Formula	Space group	Theory	E<sub>form</sub> [eV atom⁻¹]
cubic Mg<sub>4</sub>CoIr<sub>6</sub>P<sub>6</sub>	Im-3m, #229	DFT-r2SCAN	-0.64
orthorhombic RbHgF<sub>3</sub>	Pnma, #62	DFT-HSE06	-2.06
cubic Mg<sub>26</sub>GeSe<sub>27</sub>	F-43m, #216	HSEsol	-1.34
cubic Ta<sub>3</sub>AuAl<sub>2</sub>C	Fd-3m, #227	DFT-r2SCAN	-0.56
orthorhombic HfPo<sub>4</sub>Te	Cmcm, #63	r²SCAN+D4	-0.38
tetragonal BaSr<sub>2</sub>BiIBr<sub>2</sub>	P4/mmm, #123	DFT-HSE06	-1.82
orthorhombic LaSc<sub>4</sub>GeN<sub>3</sub>	Cmcm, #63	DFT-r2SCAN	-1.70
monoclinic HgV<sub>2</sub>TeO<sub>8</sub>	P2<sub>1</sub>/c, #14	DFT-r2SCAN	-1.76
trigonal CoPt<sub>2</sub>	P-3m1, #164	DFT-r2SCAN	-0.11
tetragonal Ta<sub>9</sub>O<sub>21</sub>(AsO<sub>4</sub>)	I-4, #82	DFT-r2SCAN	-2.93
monoclinic Sr<sub>2</sub>SmSbO<sub>6</sub>	P2<sub>1</sub>/c, #14	DFT-r2SCAN	-2.89
monoclinic ordered Ga<sub>1.5</sub>Al<sub>0.5</sub>O<sub>3</sub>	P2/c, #13	DFT-HSE06	-2.25
B2CS	I-42d	DFT-r2SCAN	-0.23
hexagonal Ta<sub>2</sub>MoN<sub>3</sub>	P-62m, #189	DFT-r2SCAN	-1.02
SnTaS3	P1	r²SCAN+rVV10	-0.91
monoclinic Mn<sub>5</sub>Sc<sub>3</sub>Ti<sub>4</sub>O<sub>16</sub>	P2, #3	DFT-r2SCAN	-2.93